First-principles data

## Se4 Sn1 V1 in C2/m
r2SCAN+rVV10 results
remark: doubtful: it includes the strain energy of another functional's geometry
formation energy: -0.56 eV/atom

## alpha-SnO in P4/nmm, sheet, 1 layer
PBE+D3(BJ) results
formation energy: -1.24 eV/atom

## SnPS3 in R-3, sheet, 1 layer
SCAN results
EA: 4.07 eV

## MgZnSiO4 in Imma, neutral O vacancy (next to 1 Mg, 2 Si and 1 Zn), 28-atom cell, from the pure elements
rVV10 results
remark: doubtful: it includes the strain energy of another functional's geometry
formation enthalpy: 5.71 eV

## Hg2SSe in P-4m2, neutral Hg-on-S antisite, 32-atom cell, from the pure elements
DFT (LDA) results
formation enthalpy: 2.07 eV

## beta-Ge3N4 in P63/m, (0001) surface, 4.6 Å film
DFT (LDA) results
E_vac − E_VBM: 6.30 eV

## Re2 S4 Se1 Te3 W2 in Pm
PBE+D3(BJ) results
average DOS within approximately ±0.4 eV of the Fermi level: 0.434 states/eV per atom
spin polarisation in the vicinity of the Fermi level: 3.95 %
largest on-site spin moment: 0.256 μ_B

## epsilon-FeSi-type NiSi, (001) facet, 4.5 Å film
vdW-DF-C09 results
work function: 4.75 eV
measured: NiSi (Pnma): work function = 4.82 eV